Calculated properties

## a-InGaZnO4 obtained at a quenching rate of 3 K ps⁻¹, In atom (with a share of the trapped electrons; neighbours O at 2.12, 2.23, 2.25 and 2.41 Å; nearest metal Zn at 2.58 Å; 1.67 Å from the defect) at an O vacancy (charge 0; the missing O was bonded to 1 In, 1 Ga and 1 Zn; nearest metals In at 1.7 Å, Zn at 2.0 Å, Ga at 2.1 Å, Zn at 2.8 Å and Ga at 3.1 Å)
LAK on r2SCAN geometries results
remark: such values missed their lab check, which had only other elements; a learned potential made the glass; it may ionize in a larger cell; the sign means little, as η is near 1
nuclear quadrupole interaction constant C_Q(¹¹⁵In): -344 MHz
electric field gradient asymmetry parameter: 0.90